Relaxed structures from a DFT study of C on N's site next to Hf on Al's site in AlN (P63mc)

They can include metastable forms, forms that only their symmetry keeps from distorting, and reference structures, such as a clean host or a free molecule. Many lattices were held, and may come from another functional. Learned potentials proposed many of the starting structures, and made any amorphous part.

A supercell with the defect (79 Al, 1 C, 1 Hf and 79 N atoms, charge -1, net moment 1 μB), relaxed in HSE06:
160
Lattice="-12.4285 0 0 6.2142 -5.3817 9.9579 -1.5536 13.4542 0" pbc="T T T"
Al -12.434 1.805 0.023
Al -9.314 1.784 0
Al -6.214 1.793 0.003
Al -3.111 1.798 0.003
Al -7.767 4.479 -0.001
Al -4.66 4.481 0.002
Al -6.206 7.169 0.002
Al -3.098 7.163 0.021
Al -7.765 9.867 0
Al -1.556 9.878 0.002
Al -12.431 12.564 0.006
Al -9.318 12.554 0.002
N -10.809 4.271 1.797
N -1.625 4.442 1.847
N -9.204 7.242 1.847
N -0.147 7.341 1.795
N -10.877 -0.889 1.904
N -7.757 -0.909 1.902
N -4.655 -0.896 1.888
N -1.566 -0.881 1.889
N -9.295 1.742 1.896
N -6.215 1.789 1.905
N -3.122 1.786 1.901
N -0.015 1.806 1.916
N -7.762 4.481 1.903
N -4.676 4.478 1.903
N -6.182 7.173 1.897
N -3.093 7.156 1.914
N -10.869 9.877 1.9
N -7.746 9.885 1.897
N -4.653 9.867 1.889
N -1.58 9.916 1.897
Al -10.885 0.911 2.489
Al -7.753 0.874 2.495
Al -4.66 0.89 2.486
Al -1.56 0.909 2.487
Al -9.278 3.517 2.495
Al -6.214 3.584 2.497
Al -3.13 3.574 2.487
Al -0.024 3.657 2.518
Hf -10.976 6.218 2.457
Al -1.499 6.224 2.517
Al -7.727 6.287 2.495
Al -4.64 6.274 2.493
Al -9.293 8.999 2.493
Al -6.201 8.968 2.478
Al -3.1 8.957 2.48
Al -0.036 9.046 2.495
Al -10.874 11.669 2.489
Al -7.751 11.664 2.485
Al -4.658 11.66 2.477
Al -1.571 11.69 2.484
N -9.322 -1.797 4.388
N -6.201 -1.784 4.388
N -3.111 -1.793 4.385
N -0.009 -1.781 4.385
N -7.758 0.883 4.394
N -4.66 0.899 4.391
N -1.568 0.888 4.392
N 1.554 0.886 4.391
N -9.306 3.547 4.39
N -0.018 3.537 4.426
N -6.216 3.585 4.398
N -3.109 3.587 4.392
N -7.73 6.285 4.392
N -4.663 6.28 4.393
N -1.602 6.287 4.426
N -9.295 9.004 4.389
N -6.207 8.971 4.383
N -3.113 8.976 4.387
N -0.025 9.003 4.392
C 1.565 6.284 4.5
Al -7.765 -0.909 4.971
Al -4.656 -0.89 4.978
Al -1.56 -0.897 4.971
Al 1.552 -0.903 4.973
Al -9.318 1.773 4.981
Al -6.213 1.792 4.98
Al -3.108 1.797 4.98
Al -0.007 1.768 4.985
Al 1.545 4.441 5.012
Al -7.781 4.491 4.974
Al -4.658 4.49 4.973
Al -1.542 4.491 4.984
Al -9.28 7.201 5.007
Al -6.201 7.179 4.983
Al -3.125 7.183 4.987
Al -0.038 7.188 5.01
Al -7.752 9.877 4.975
Al -4.661 9.866 4.969
Al -1.568 9.881 4.98
Al 1.554 9.854 4.974
N -6.205 -3.584 6.872
N -3.108 -3.593 6.869
N -0.008 -3.579 6.882
N 3.107 -3.594 6.875
N -7.77 -0.907 6.865
N -4.656 -0.893 6.884
N -1.553 -0.9 6.867
N 1.55 -0.901 6.872
N -6.212 1.793 6.886
N -3.11 1.793 6.888
N -0.001 1.773 6.888
N 3.108 1.781 6.876
N 1.557 4.438 6.923
N -7.776 4.49 6.875
N -4.659 4.492 6.871
N -1.552 4.483 6.889
N -9.282 7.202 6.919
N -6.207 7.18 6.885
N -3.119 7.181 6.891
N -0.035 7.198 6.921
Al -3.096 -1.803 7.447
Al -6.217 3.604 7.444
Al 1.557 6.279 7.387
Al -6.218 -1.797 7.453
Al -0.002 -1.791 7.468
Al 3.101 -1.802 7.454
Al -7.773 0.886 7.452
Al -4.66 0.899 7.481
Al -1.551 0.888 7.463
Al 1.556 0.89 7.472
Al -3.107 3.597 7.459
Al -0.004 3.572 7.476
Al 3.113 3.573 7.482
Al -7.76 6.284 7.479
Al -4.662 6.283 7.474
Al -1.564 6.28 7.475
Al -6.215 8.972 7.472
Al -3.108 8.97 7.47
Al -0.006 8.978 7.478
Al 3.115 8.982 7.48
N -6.227 -1.8 9.338
N -3.081 -1.815 9.332
N 3.091 -1.801 9.344
N 4.651 0.885 9.337
N -6.216 3.622 9.33
N 1.556 6.277 9.337
N -4.664 -4.476 9.374
N -1.548 -4.489 9.369
N 1.551 -4.478 9.376
N 4.659 -4.47 9.377
N 0 -1.795 9.369
N -4.664 0.894 9.407
N -1.543 0.885 9.356
N 1.56 0.892 9.37
N -3.11 3.602 9.354
N -0.005 3.579 9.376
N 3.119 3.576 9.381
N -7.764 6.287 9.375
N -4.662 6.286 9.375
N -1.558 6.276 9.375
Al -4.649 -0.955 9.897
Al 4.643 -0.909 9.935
Al -6.258 1.834 9.895
Al -3.075 1.812 9.932
Al 1.558 4.487 9.938
Al 0.008 7.171 9.935
Al 3.098 7.18 9.939
Al -4.663 4.49 9.955
